Compound & Case & Theory & Remark & Arrhenius activation energy referenced to the adsorbed state at 250 °C [eV] & log10 of the first-order rate constant for reaction of the adsorbed species, in s⁻¹, at 250 °C & log10 of the reverse rate constant in s⁻¹ at 250 °C & log10 γ (γ = reaction probability per collision) at 250 °C \\
\hline
amorphous SiO$_{2}$ with 4.1 OH/nm² & reaction Mo(CO)6 → Mo(CO)5* + CO at a full inhibitor layer of 2,2,6,6-tetramethyl-3,5-heptanedione (enol) (bound by Hthd + OH* → C11H19O2* + H2O; 1.4 per nm²), in-plane cell area 1.45 nm², pressure of the gas 10 Pa & transition-state theory on HSE06-D3(BJ)//r²SCAN+rVV10 & not checked against measurements; an unconfirmed saddle; one patch of a glass that a learned potential made; the reference layer relaxed to a lower form; the slab has a lower form; with estimated vibrations & 1.84 & -5.6 & 6.9 & -17.4 \\